| Crystal | Symmetry | Case | Functional | Remark | Result |
|---|---|---|---|---|---|
| a-SiO2 with 4.1 surface OH sites per nm² | - | band of the O-H stretch of OH bonded to Si (one mode per cell) at the reacting site after the step O-H* + O-SiMe2(NMe2)* → (O)2SiMe2* + HNMe2 (earlier: SiMe2(NMe2)2 binds at O-H and loses NMe2 as HNMe2), supercell cross-section 1.5 nm² | PBEsol | one small patch, and a learned potential made the glass; the product may have lower forms | average bond length for the stretching mode 0.972 angstrom |
| a-InGaZnO4 slab with 6.9 surface OH per nm² | - | reaction [C6H6N]* + Hf(NMe2)4 → NMe2* + [C6H6N]Hf(NMe2)3 (Hf(NMe2)4 = tetrakis(dimethylamido)hafnium) at a full inhibitor layer of aniline (bound by aniline + OH* → C6H6N* + H2O; 4.3 per nm²), less one molecule per cell,, 1.16 nm² surface unit cell, gas-phase pressure of 10 Pa | transition-state theory on optB88-vdW//r2SCAN+rVV10 | not checked against measurements; may be too low, as electrons probably enter the slab's coarsely sampled conduction band; one patch of a glass that a learned potential made; the slab has a lower form; with estimated vibrations | log10 of the net rate per site in s⁻¹ at 150 °C, for this reaction in the absence of competing ones -23.4; log10 of the net rate per site in s⁻¹ at 250 °C, for this reaction in the absence of competing ones -20.1; log10 of the net rate per site in s⁻¹ at 350 °C, for this reaction in the absence of competing ones -17.9 |
| AlCl3 adsorbed on Ru(0001), with a quarter layer of O in hcp hollows (2×2) | - | coverage 0.99 per nm², intact | r2SCAN+rVV10 | not checked against measurements | E_ad referenced to 0.5 Al2Cl6 -1.84 eV |
| N2 adsorbed on amorphous HfO2 with 6.7 OH per nm² | - | coverage 0.84 per nm², intact | r2SCAN+rVV10 | not checked against measurements; one small patch, and a learned potential made the glass | adsorption energy (negative if bound) -0.31 eV |
| molecular O2 at an interstitial site in a-In-Zn-O (In:Zn atomic ratio 1:5) | - | charge -2, as a peroxide ion, with O bonded to Zn at 1.93 Å, Zn at 2.22 Å, Zn at 2.23 Å, and O bonded to In at 2.14 Å, In at 2.32 Å | r2SCAN | a learned potential made the glass | O–O bond length 1.477 angstrom; highest defect-mode frequency in the harmonic, fixed-host approximation 877 1/cm; mean atoms-in-molecules (AIM) charge of that oxygen -0.69 e |
| gaseous AlCl3(thf) | - | name: trichloro(tetrahydrofuran)aluminium | r2SCAN-D4//ωB97X-D3(BJ) | not checked against measurements | vertical ionization energy 9.94 eV; adiabatic IE 9.67 eV |
| pristine W(110) | - | reaction HfCl4 → HfCl3* + Cl* at a full inhibitor layer of isopropanol (bound by iPrOH → C3H7O* + ½ H2; 4.0 per nm²), less one molecule per cell,, 1.48 nm² surface unit cell, gas-phase pressure of 10 Pa | transition-state theory on rev-vdW-DF2//r2SCAN+rVV10 | not checked against measurements; an unconfirmed saddle; with estimated vibrations | lg(k_rev/s⁻¹), T = 250 °C 12.2; log10 of the probability of reaction per gas-surface collision at 250 °C 0.0 |
| first transition state in the aqueous cleavage of the Si-O bond of Si(CH(CH3)2)(OH)2-OSiH3 (a cluster model of a low-k film or a silane's monolayer) by OH⁻ | - | 3 further explicit waters, etchant at 1 mol/L, associative path; at this point: Si-O forms | ωB97M-V/SMD//B3LYP-D4 | - | Wiberg bond index (WBI) for the Si-O bond to the departing group 0.63; charge of the central Si in Knizia's intrinsic atomic orbital scheme 1.77 e; net atomic charge of the leaving O from IAO population analysis -1.03 e; Wiberg bond order of the Si–O bond being formed 0.22 |
| an isolated pair of neutral Mg and Tc atoms | - | lowest electronic state found, classical scattering by the repulsive part of the potential, by centre-of-mass energy | scalar-relativistic PBE0 | not checked against measurements | diffusion cross section at 100 eV 3.60 Å²; diffusion cross section at 300 eV 2.08 Å²; diffusion cross section at 1000 eV 1.01 Å²; diffusion cross section at 3000 eV 0.480 Å² |
| amorphous In-Ga-Zn oxide (In:Ga:Zn = 2:1:2) | - | Ga atom (with a share of the trapped electrons; neighbours O at 1.86, 1.93 and 1.96 Å; nearest metal In at 2.70 Å; 1.8 Å from the defect) at an O vacancy (charge 0; the missing O was bonded to 3 In and 1 Ga; nearest metals Ga at 1.8 Å, In at 2.0 Å, In at 2.4 Å, In at 2.5 Å and Ga at 3.5 Å) | HSE06 on r2SCAN geometries | such values missed their lab check; a learned potential made the glass | ⁷¹Ga quadrupolar coupling constant C_Q -14.6 MHz; asymmetry parameter of the nuclear quadrupole interaction 0.33 |
| amorphous In-Ga-Zn-O (In:Ga:Zn = 2:2:1) | - | O atom (bonded to 1 In, 1 Ga and 1 Zn; 2.56 Å from the defect) at interstitial H (charge -1; as H on metal; nearest metals In at 1.8 Å, In at 1.9 Å, Ga at 2.7 Å, Ga at 3.2 Å and In at 3.4 Å) | HSE06 on r2SCAN geometries | such values missed their lab check; a learned potential made the glass; usually not the lowest form at this charge | electric quadrupole coupling constant C_Q of the O-17 nucleus 5.97 MHz |
| nickel disilicide (NiSi2) | Fm-3m | Ge_{Ni} | PBEsol | not checked against measurements; the real crystal may never be dilute in its defects | defect formation energy relative to the lowest-energy Ge site at the Ni-rich limit where a native defect becomes spontaneous 2.62 eV; defect formation energy relative to the lowest-energy Ge site at the Si-rich limit where a native defect becomes spontaneous 0.49 eV; E_f − E_f,min for Ge sites at mid-range chemical potentials 1.56 eV |
| pristine Mo(110) | - | reaction [O]* + Mo(CO)6 → [O]Mo(CO)5* + CO at a full inhibitor layer of CF3COOH (bound by CF3COOH → C2OF3* + O* + ½ H2; 3.9 per nm²), less one molecule per cell,, 1.54 nm² surface unit cell, gas-phase pressure of 10 Pa | transition-state theory on r2SCAN+rVV10 | not checked against measurements; no saddle was found; the products lie above the transition state; with estimated vibrations | log10 of the net rate per site in s⁻¹ at 150 °C, for this reaction in the absence of competing ones -2.9; log10 of the net rate per site in s⁻¹ at 250 °C, for this reaction in the absence of competing ones -1.9; log10 of the net rate per site in s⁻¹ at 350 °C, for this reaction in the absence of competing ones -1.4 |
| the reaction CHOH* → CH* + OH* on Si-terminated Mo3Si(110) | - | - | r2SCAN+rVV10//rev-vdW-DF2 | not checked against measurements | reaction energy for separately adsorbed reactants and products -0.97 eV |
| Sr-Ag compound SrAg5 | P6/mmm | monocrystalline with (0001) top facet, current flow in the plane of that facet and normal to [11-20], zero surface specularity | r2SCAN + a Boltzmann size-effect model | not checked against measurements; its bulk resistivity comes from a calculation that missed its lab check | square-wire resistivity at 295 K and 5 nm linewidth 41.2 uOhm cm; square-wire resistivity at 295 K and 10 nm linewidth 25.8 uOhm cm; square-wire resistivity at 295 K and 20 nm linewidth 17.7 uOhm cm |
| HfZrO4 | Pc | Mg on Hf's site, net spin 1 μB at charge +1 and 0 μB at charge 0, in a metastable form at charge 0 | r2SCAN | the same atoms are lower as another defect; such values missed their lab check | 1D effective phonon energy ħΩ, charge +1, +1/0 CCD 32 meV; lattice relaxation energy in charge state 0, starting from the relaxed structure of charge state +1 1.26 eV; Huang–Rhys factor S for relaxation in charge state 0 from the geometry of charge state +1 29; 1D effective phonon energy ħΩ, charge 0, +1/0 CCD 39 meV; 0 K emission peak width (FWHM) for capture of a CBM electron by the +1 charge state 0.60 eV |
| diamond cubic elemental silicon | - | Nb_{i}, charge +2, spin 3/2, about Td symmetry, nucleus: Nb with 10 Si at 2.49 to 2.79 Å, part of the defect and with the most spin | PBEsol on HSE06 geometries | transition-metal guests' couplings missed their lab check; sensitive to the k-mesh; much of the isotropic part may be the PAW potential's error; the PAW potential put a test molecule's isotropic part far off; the orbital term is left out, and may be large | isotropic hyperfine parameter a(⁹³Nb) -18.6 MHz |
| wurtzite GaN | P63mc | interstitial W, net spin 0 μB at charge +6 and 1 μB at charge +5, in a metastable form at charge +5 | r2SCAN | the same atoms are lower as another defect; an unsure charge correction; one charge would lose its carrier to a band; such energies were too low in their lab check | vertical photoluminescence energy for electron capture at charge +6 1.86 eV; optical ionization energy (vertical) for hole detrapping from charge +6 0.51 eV |
| amorphous In-Zn oxide (In:Zn = 1:3) | - | Zn atom (neighbours O at 1.90, 1.99 and 2.05 Å; nearest metal Zn at 2.66 Å; 2.17 Å from the defect) with the most spin in its sphere at an O vacancy (charge +1; the missing O was bonded to 1 In and 3 Zn; nearest metals Zn at 2.0 Å, Zn at 2.2 Å, In at 2.4 Å, Zn at 2.8 Å and Zn at 3.4 Å) | HSE06 on r2SCAN geometries | a learned potential made the glass; it may ionize in a larger cell; this form is never the stable one in HSE06 | N_s↑ − N_s↓ in the atom's PAW sphere 0.072 electrons; p-orbital spin population in the atom's PAW sphere 0.055 electrons; atomic d spin population ρ_d within the PAW radius -0.003 electrons |
| amorphous In-Ga-Zn-O (In:Ga:Zn = 3:2:1) | - | O atom (bonded to 3 In and 1 Ga; 2.49 Å from the defect) at an O vacancy holding one H (charge -1; as H on metal; the missing O was bonded to 2 In and 2 Ga; nearest metals Ga at 2.0 Å, In at 2.1 Å, In at 2.2 Å, Ga at 2.2 Å and In at 3.5 Å) | r2SCAN | such values missed their lab check; a learned potential made the glass; metals trap two of the electrons, and in HSE06 such forms are almost never as stable as charge +1 | electric quadrupole coupling constant C_Q of the O-17 nucleus -3.51 MHz; asymmetry parameter of the nuclear quadrupole interaction 0.41 |
| tungsten monocarbide (WC) | P-6m2 | suspended (10-10)-oriented film, 0.51 nm in thickness,, 4 atomic layers thick, inequivalent surfaces, C termination on top, current in the [1-210] direction at 300 K | PBEsol + non-self-consistent spin-orbit coupling on rescaled r2SCAN geometries | not checked against measurements; functionals differ widely on its moments; run without spin, though it may be magnetic | ballistic electrical conductance per unit transverse length 9.24 G₀/nm; ballistic conductance per unit cross-sectional area 1.42 ×10¹⁵ S/m²; (G_bal/A)/(G_bal/A)_bulk 4.77; conductivity relative to bulk at the same constant relaxation time 4.15 |
| m-zirconium oxide | - | Ag_{i} | DD-RSH-CAM | a lower state may be missing; this method missed its lab check on levels | zero-phonon transition energy for electron capture by the q = +2 defect 4.11 eV; structural relaxation energy after a defect of charge +2 captures an electron 1.53 eV; average vibrational quantum for electron capture by a centre of charge +2 63 meV; classical barrier for nonradiative electron capture in the +2 charge state 1.09 eV; emission peak energy for radiative electron capture in charge state +2 2.58 eV; 300 K emission peak width (FWHM) for capture of a CBM electron by the +2 charge state 0.80 eV |
| amorphous In-Ga-Zn-O (In:Ga:Zn = 1:2:1) | - | O atom (bonded to 1 In and 3 Zn; 3.36 Å from the defect) at an O vacancy (charge +2; the missing O was bonded to 1 In, 1 Ga and 1 Zn; nearest metals Zn at 2.1 Å, Ga at 2.7 Å, In at 2.9 Å, Zn at 3.4 Å and Ga at 3.5 Å) | HSE06 on r2SCAN geometries | such values missed their lab check; a learned potential made the glass; includes a lasting rearrangement of the glass | electric quadrupole coupling constant C_Q of the O-17 nucleus -1.65 MHz |
| scandium trialuminide (Al3Sc) | Pm-3m | S_{i}, p(H2S) = p(H2) = 1 bar, assuming no compound formation | PBEsol on rescaled r2SCAN geometries | not checked against measurements | common logarithm of the equilibrium S-to-host atom ratio in solid solution at 100 °C -31.2; common logarithm of the equilibrium S-to-host atom ratio in solid solution at 400 °C -18.1; common logarithm of the equilibrium S-to-host atom ratio in solid solution at 800 °C -11.9 |
| individual Mg atom on a free-standing 1H-MoSe2 membrane with a hole of one Mo atom and the six Se atoms bonded to it | - | - | RPBE on r2SCAN+rVV10 geometries | the same calculation in r2SCAN+rVV10 missed its lab check; the empty opening is metastable | binding energy at the most stable site, relative to the free atom (positive = bound) 3.44 eV; energy at the most stable site relative to an adatom on the pristine sheet -3.43 eV |